Calculated properties

Formula, Space group, experiment, Method, Remark, K_0 [GPa]
RuC₂, "Immm, no. 71", -, HSE06, -, 283
In₇P₂As₄Sb, "R3m, no. 160", -, PET-OMAD-S (machine-learned potential), -, 54
fcc ruthenium metal, -, Ru (P63/mmc): bulk modulus 316 GPa, PBEsol, -, 344
TaSc₄Lu₂O₁₂, "P1, no. 1", -, MACE-MPA-0 (machine-learned potential), -, 156
GaNiY, "P6₃/mmc, no. 194", -, PET-OMat-S (machine-learned potential), -, 88
TiTaSi, "Fmmm, no. 69", -, PBEsol, -, 188
Ag₂Cs₃Br, "P4/mmm, no. 123", -, SevenNet-l3i5 (machine-learned potential), -, 12
CuYMgP₂, "P3m1, no. 156", -, PBEsol, -, 81
Ni₂TaSi₃, "P4̄m2, no. 115", -, SevenNet-l3i5 (machine-learned potential), -, 184
Rb₃Cs₃H₃Br₂Cl, "Cm, no. 8", -, PET-MAD-S 1.6 (machine-learned potential), -, 11
Ir₃Ru₃V₂, "P6̄m2, no. 187", -, PET-MAD-S 1.6 (machine-learned potential), -, 255
Ga₃Y₄Ag, "P4/mmm, no. 123", -, PET-OMat-S (machine-learned potential), -, 63
AlGa₃P₃Sb, "Amm2, no. 38", -, PET-OMAD-S (machine-learned potential), -, 69
CsAg2Cl3, Immm, -, SevenNet-l3i5 (machine-learned potential), -, 24
Ba2Au2SnSbGe4, Amm2, -, PET-OMat-S (machine-learned potential), -, 55
CuHf₂C, "P6₃/mmc, no. 194", -, PBEsol, -, 153
Cu₂NiSi, "I4/mmm, no. 139", -, PBEsol, -, 192
PbSnAu₂Cu₂O₄, "C2, no. 5", -, SevenNet-l3i5 (machine-learned potential), -, 37
HfSc₂S₄, "Cmmm, no. 65", -, HSE06, -, 80
Ni2TaPO7, Cm, -, MACE-MPA-0 (machine-learned potential), not the ground state, 117
CoAl4, R-3m, -, PET-OMat-S (machine-learned potential), -, 100
La3MnSb, P4mm, -, MACE-MPA-0 (machine-learned potential), -, 35
NbInTlCsTe₄, "I222, no. 23", -, PBEsol, -, 17
Cd₄BeSe₅, "R3m, no. 160", -, PBEsol, -, 54